Calculated properties

Calculations on cubic ordered K0.25Na0.75Cl (Pm-3m) with LAK (remark: doubtful: it includes the strain energy of another functional's geometry) yield an E_mix (ref. NaCl and KCl, both Fm-3m) of 58.80 meV per atom.